First-principles data

* anatase titania, substitutional Mg on the Ti site neighboring the H interstitial (Mg_Ti–H_i), -1 charge state, slightly distorted from Cs to C1 symmetry: PBEsol at r2SCAN's lattice bond length H-O (at the defect) 0.987 Å, distance H···O (to the nearest acceptor that the defect's H faces) 2.096 Å
* ZrSiO4 (I41/amd), vacancy of Si next to interstitial H, charge -3, C1 but nearly Cs symmetry: RPBE at r2SCAN's lattice bond length H-O (at the defect) 0.992 Å, distance H···O (to the nearest acceptor that the defect's H faces) 1.837 Å
* α-stannous oxide, substitutional Na on the Sn site neighboring the H interstitial (Na_Sn–H_i), defect charge 0, C1 point symmetry: PBEsol at r2SCAN's lattice bond length H-O (at the defect) 0.997 Å, mean distance from Na to 3 O neighbours (for the defect's Na) 2.269 Å
* hafnium orthosilicate (I4_1/amd, #141), substitutional Ti on the Hf site neighboring the H interstitial (Ti_Hf–H_i), defect charge 0, C1 point symmetry: RPBE at r2SCAN's lattice bond length H-O (at the defect) 0.993 Å, distance H···O (to the nearest acceptor that the defect's H faces) 1.993 Å